Crystal & Symmetry & Functional & Remark & Energy of mixing from InSb2Te4 and InSb2Se4 in the R-3m structure [meV/atom] \\
\hline
InSb2Te2Se2 & P2/m & MS1 & doubtful: it includes the strain energy of another functional's geometry & 11.38 \\